## Nb3VRu4 (space group P4/mmm)
r2SCAN results
⟨q_Bader⟩(Nb): 1.08 e
⟨q_Bader⟩(V): 1.15 e
⟨q_Bader⟩(Ru): -1.10 e

## beta-HfNi3 (space group P63/mmc)
r2SCAN results
⟨q_Bader⟩(Hf): 1.63 e
⟨q_Bader⟩(Ni): -0.54 e

## monoclinic C10H7F3N2O2 (space group P2_1, no. 4)
r²SCAN+rVV10 results
⟨q_Bader⟩(C): 0.31 e
⟨q_Bader⟩(H): 0.10 e
⟨q_Bader⟩(O): -0.48 e
⟨q_Bader⟩(N): -0.41 e
⟨q_Bader⟩(F): -0.67 e

## orthorhombic ordered VW0.75Mo0.25 (space group Pmmm, no. 47)
r2SCAN results
⟨q_Bader⟩(V): 0.71 e
⟨q_Bader⟩(W): -0.77 e
⟨q_Bader⟩(Mo): -0.53 e

## tetragonal Hf2MnPt9 (space group P4/mmm, no. 123)
r2SCAN results
⟨q_Bader⟩(Hf): 2.00 e
⟨q_Bader⟩(Mn): 1.11 e
⟨q_Bader⟩(Pt): -0.57 e

## monoclinic C5H4AgF3N2O3S (space group C2/c, no. 15)
r²SCAN+rVV10 results
⟨q_Bader⟩(Ag): 0.68 e
⟨q_Bader⟩(C): 0.58 e
⟨q_Bader⟩(O): -1.39 e
⟨q_Bader⟩(N): -0.72 e
⟨q_Bader⟩(H): 0.14 e
⟨q_Bader⟩(S): 3.49 e

## monoclinic RbTl2WF6 (space group C2/m, no. 12)
r²SCAN+U results
⟨q_Bader⟩(Rb): 0.91 e
⟨q_Bader⟩(Tl): 0.87 e
⟨q_Bader⟩(W): 2.19 e
⟨q_Bader⟩(F): -0.81 e

## cubic WPd12 (space group Im-3, no. 204)
r2SCAN results
⟨q_Bader⟩(W): 1.33 e
⟨q_Bader⟩(Pd): -0.11 e

## orthorhombic YMn6Al6 (space group Imm2, no. 44)
r2SCAN results
⟨q_Bader⟩(Y): 1.59 e
⟨q_Bader⟩(Mn): -0.58 e
⟨q_Bader⟩(Al): 0.32 e

## Pd3Ag2Ga (space group Cmmm)
r2SCAN results
⟨q_Bader⟩(Pd): -0.28 e
⟨q_Bader⟩(Ag): 0.08 e
⟨q_Bader⟩(Ga): 0.67 e

## monoclinic AgGeTeS (space group Cm, no. 8)
r²SCAN+rVV10 results
⟨q_Bader⟩(Ag): 0.40 e
⟨q_Bader⟩(Ge): 0.62 e
⟨q_Bader⟩(Te): -0.23 e
⟨q_Bader⟩(S): -0.79 e

## LaIrCuGe2 (space group I-4m2)
r2SCAN results
⟨q_Bader⟩(La): 1.56 e
⟨q_Bader⟩(Ir): -1.08 e
⟨q_Bader⟩(Cu): 0.00 e
⟨q_Bader⟩(Ge): -0.24 e

## ZnCo4Se8 (space group F-43m)
r2SCAN results
⟨q_Bader⟩(Zn): 0.75 e
⟨q_Bader⟩(Co): 0.57 e
⟨q_Bader⟩(Se): -0.38 e

## orthorhombic BaPt2Zn5 (space group Immm, no. 71)
r2SCAN results
⟨q_Bader⟩(Ba): 1.33 e
⟨q_Bader⟩(Pt): -1.36 e
⟨q_Bader⟩(Zn): 0.28 e

## NaCl-type ScS
r2SCAN results
⟨q_Bader⟩(Sc): 1.63 e
⟨q_Bader⟩(S): -1.63 e

## C14H14CoO7 (space group C2/c)
r²SCAN+rVV10 results
⟨q_Bader⟩(Co): 1.43 e
⟨q_Bader⟩(H): 0.32 e
⟨q_Bader⟩(C): 0.22 e
⟨q_Bader⟩(O): -1.28 e

## CsScThSe5 (space group Cmcm)
r²SCAN+rVV10 results
⟨q_Bader⟩(Cs): 0.80 e
⟨q_Bader⟩(Sc): 1.82 e
⟨q_Bader⟩(Th): 2.20 e
⟨q_Bader⟩(Se): -0.96 e

## rhombohedral Cs3La3US8 (space group R-3m, no. 166)
r²SCAN+rVV10 results
⟨q_Bader⟩(Cs): 0.81 e
⟨q_Bader⟩(La): 1.93 e
⟨q_Bader⟩(U): 2.14 e
⟨q_Bader⟩(S): -1.29 e

## monoclinic Sr8Au2In (space group C2/m, no. 12)
r2SCAN results
⟨q_Bader⟩(Sr): 1.03 e
⟨q_Bader⟩(Au): -2.74 e
⟨q_Bader⟩(In): -2.77 e

## tetragonal Pd12InBi3 (space group P4/mmm, no. 123)
r2SCAN results
⟨q_Bader⟩(Pd): -0.24 e
⟨q_Bader⟩(In): 0.82 e
⟨q_Bader⟩(Bi): 0.68 e

## orthorhombic La3ZnN (space group Pnma, no. 62)
r²SCAN+rVV10 results
⟨q_Bader⟩(La): 1.20 e
⟨q_Bader⟩(Zn): -1.75 e
⟨q_Bader⟩(N): -1.84 e

## monoclinic C16H6F4N4 (space group P2_1/c, no. 14)
r²SCAN+rVV10 results
⟨q_Bader⟩(C): 0.28 e
⟨q_Bader⟩(H): 0.26 e
⟨q_Bader⟩(N): -0.84 e
⟨q_Bader⟩(F): -0.68 e

## orthorhombic PbEr2S4 (space group Pnma, no. 62)
r2SCAN results
⟨q_Bader⟩(Pb): 1.16 e
⟨q_Bader⟩(Er): 1.98 e
⟨q_Bader⟩(S): -1.28 e

## orthorhombic Y3Ag2Sn (space group Cmmm, no. 65)
r2SCAN results
⟨q_Bader⟩(Y): 1.56 e
⟨q_Bader⟩(Ag): -1.48 e
⟨q_Bader⟩(Sn): -1.73 e